Calculated properties

Task: estimate the MS1 result for Al6Pt4Ba (space group P-6m2).
Answer: electronic DOS in a window of about ±0.4 eV centered on the Fermi energy 0.355 states/eV per atom

Q: What does rVV10 give for a neutral Ti-on-Pt antisite (site 1 of 2) in TiSnPt2Se8 (space group P3m1) (36-atom cell)?
A: The electronic DOS in a window of about ±0.4 eV centered on the Fermi energy is 0.376 states/eV per atom.

Q: What does PBEsol give for SnIn3AuSb (space group Pmm2)?
A: The electronic DOS in a window of about ±0.4 eV centered on the Fermi energy is 0.501 states/eV per atom.

Q: What does BEEF-vdW give for ZnSc4N3 (space group P6_3/mmc)?
A: The electronic DOS in a window of about ±0.4 eV centered on the Fermi energy is 0.408 states/eV per atom.

Task: estimate the r2SCAN result for Ga replacing Si (Ga_Si) (5-fold site) in IrThSi3 (space group I4mm) (3.7% Ga-doped, at a (001) biaxial strain of -2% (ordered structure's axes)).
Answer: electronic DOS in a window of about ±0.4 eV centered on the Fermi energy 0.345 states/eV per atom

Q: What does HSE06 give for Ru replacing Co (Ru_Co) (next to 1 Cu, 1 In and 6 Sb) in Co2Cu2In3Sb3 (space group P3m1) (on 1 of 6 sublattice sites)?
A: The electronic DOS in a window of about ±0.4 eV centered on the Fermi energy is 0.325 states/eV per atom.

Task: estimate the HSE06 result for Ga3Au4MgCa2 (space group P-4m2).
Answer: electronic DOS in a window of about ±0.4 eV centered on the Fermi energy 0.372 states/eV per atom

Q: What does PBEsol give for Li substituting for Pd (4-fold site) in La2Pd3CuAl4 (space group P-4m2) (1 in 12)?
A: The electronic DOS in a window of about ±0.4 eV centered on the Fermi energy is 0.726 states/eV per atom.

Q: What does r²SCAN+SOC give for Br replacing Te (Br_Te) (4-fold site) in Sc3Te4 (space group Pbam) (on 1 of 16 sublattice sites)?
A: The electronic DOS in a window of about ±0.4 eV centered on the Fermi energy is 0.448 states/eV per atom.

Task: estimate the PBEsol result for Pd replacing Rh (Pd_Rh) (site 2 of 4) in InRh8Ca3 (space group R3m) (on 1 of 32 sublattice sites).
Answer: electronic DOS in a window of about ±0.4 eV centered on the Fermi energy 1.018 states/eV per atom

Q: What does r²SCAN+SOC give for Ti6PdAu (space group Pm-3)?
A: The electronic DOS in a window of about ±0.4 eV centered on the Fermi energy is 1.141 states/eV per atom.

Task: estimate the HISS result for a neutral Sc vacancy (site 1 of 3) in Sc5S7 (space group C2/m) (36-atom cell).
Answer: electronic DOS in a window of about ±0.4 eV centered on the Fermi energy 0.000 states/eV per atom

Task: estimate the LDA result for a neutral vacant Nb site (Va_Nb) (8-fold site) in Nb5Ge3 (space group P6_3/mcm) (32-atom supercell).
Answer: electronic DOS in a window of about ±0.4 eV centered on the Fermi energy 0.691 states/eV per atom

Task: estimate the PBEsol result for Sb replacing Sn (Sb_Sn) in SnInAg5 (space group P4/mmm) (on 1 of 4 sublattice sites).
Answer: electronic DOS in a window of about ±0.4 eV centered on the Fermi energy 0.336 states/eV per atom

Task: estimate the PBEsol result for PtNbSi2 (space group P4/nmm).
Answer: electronic DOS in a window of about ±0.4 eV centered on the Fermi energy 0.453 states/eV per atom

Q: What does r2SCAN give for Al replacing Sb (Al_Sb) in famatinite (Cu3SbS4) (on 1 of 4 sublattice sites)?
A: The electronic DOS in a window of about ±0.4 eV centered on the Fermi energy is 0.401 states/eV per atom.

Q: What does r2SCAN give for Sb replacing As (Sb_As) in Sc4AsTe3 (space group Cmmm) (on 1 of 4 sublattice sites)?
A: The electronic DOS in a window of about ±0.4 eV centered on the Fermi energy is 0.596 states/eV per atom.

Task: estimate the LDA result for V3MoO6 (space group R3) (remark: doubtful).
Answer: electronic DOS in a window of about ±0.4 eV centered on the Fermi energy 0.633 states/eV per atom, DOS spin polarization near EF 48.57 % and highest spin magnetic moment among all atomic sites 1.290 Bohr magnetons

Task: estimate the PBEsol result for Li3Cu2Au4 (space group C2/m).
Answer: electronic DOS in a window of about ±0.4 eV centered on the Fermi energy 0.255 states/eV per atom, G_VRH 35.12 GPa, Young's modulus E in the Hill approximation 94.40 GPa, ω_max(Γ) of the simulation cell 411.8 1/cm, ν (Hill average) 0.344 and vL (polycrystal) 3.506 km s⁻¹

Task: estimate the HSE06 result for a neutral vacant Pt site (Va_Pt) (4-fold site) in AgPt3La2Ge4 (space group P-4m2) (30-atom supercell).
Answer: electronic DOS in a window of about ±0.4 eV centered on the Fermi energy 0.332 states/eV per atom

Q: What does mBEEF give for neutral Pt on the In site (Pt_In) in BiIn2Pt9 (space group P4/mmm) (24-atom supercell)?
A: The electronic DOS in a window of about ±0.4 eV centered on the Fermi energy is 0.787 states/eV per atom.

Q: What does GAM give for W3V2C2N3 (space group P3m1)?
A: The electronic DOS in a window of about ±0.4 eV centered on the Fermi energy is 0.270 states/eV per atom.

Q: What does r2SCAN give for Ni3Co4Fe3Mn2 (space group Cm)?
A: The electronic DOS in a window of about ±0.4 eV centered on the Fermi energy is 0.811 states/eV per atom, the DOS spin polarization near EF is -52.49 % and the highest spin magnetic moment among all atomic sites is 3.142 Bohr magnetons.

Task: estimate the HSE06 result for a neutral Ge vacancy in LaRu2GeN (space group Cmcm) (30-atom cell).
Answer: electronic DOS in a window of about ±0.4 eV centered on the Fermi energy 0.431 states/eV per atom